Simulation summary

Task: estimate the r2SCAN shifted to the HSE06 gap result for Li3Ca2PaS6 (space group C2/m).
Answer: refractive index in the long-wavelength limit 2.24, ion-clamped dielectric constant 5.01, refractive index at 589 nm 2.35, Δn (long-wavelength limit) 0.030, 589 nm birefringence 0.030 and Abbe's number 15

Q: What does r2SCAN+rVV10 shifted to the HSE06 gap give for C32H28Cl2CuN4 (space group P-1)?
A: The refractive index in the long-wavelength limit is 1.81, the ion-clamped dielectric constant is 3.27, the refractive index at 589 nm is 1.85, the Δn (long-wavelength limit) is 0.215, the 589 nm birefringence is 0.234 and the Abbe's number is 23.

Task: estimate the r2SCAN+rVV10 shifted to the HSE06 gap result for disulfur dibromide (S2Br2) (space group Aea2).
Answer: refractive index in the long-wavelength limit 2.28, ion-clamped dielectric constant 5.19, refractive index at 589 nm 2.47, Δn (long-wavelength limit) 0.623, 589 nm birefringence 0.820 and Abbe's number 7.3

Q: What does r2SCAN shifted to the HSE06 gap give for F3Na2O4SSb (space group Cmce)?
A: The refractive index in the long-wavelength limit is 1.61, the ion-clamped dielectric constant is 2.60, the refractive index at 589 nm is 1.63, the Δn (long-wavelength limit) is 0.081, the 589 nm birefringence is 0.089 and the Abbe's number is 46.

Q: What does r2SCAN+rVV10 shifted to the HSE06 gap give for Cl4NpO2Tl2 (space group C2/m)?
A: The refractive index in the long-wavelength limit is 1.99, the ion-clamped dielectric constant is 3.97, the refractive index at 589 nm is 2.05, the Δn (long-wavelength limit) is 0.054, the 589 nm birefringence is 0.090 and the Abbe's number is 20.

Q: What does r2SCAN+rVV10 shifted to the HSE06 gap give for Cs4Ta2S11 (space group Pca21)?
A: The refractive index in the long-wavelength limit is 2.19, the ion-clamped dielectric constant is 4.78, the refractive index at 589 nm is 2.32, the Δn (long-wavelength limit) is 0.065, the 589 nm birefringence is 0.084 and the direct absorption edge (α = 1 μm⁻¹) is 2.80 eV.

Task: estimate the r2SCAN shifted to the HSE06 gap result for Tm2S3 (space group P21/m).
Answer: refractive index in the long-wavelength limit 2.50, ion-clamped dielectric constant 6.25, refractive index at 589 nm 2.66, Δn (long-wavelength limit) 0.027, 589 nm birefringence 0.036 and direct absorption edge (α = 1 μm⁻¹) 2.60 eV

Q: What does r2SCAN shifted to the HSE06 gap give for Ca7N9V3 (space group P2_1/m)?
A: The refractive index in the long-wavelength limit is 2.64, the ion-clamped dielectric constant is 6.95, the refractive index at 589 nm is 2.56, the Δn (long-wavelength limit) is 0.128, the 589 nm birefringence is 0.514 and the direct absorption edge (α = 1 μm⁻¹) is 1.23 eV.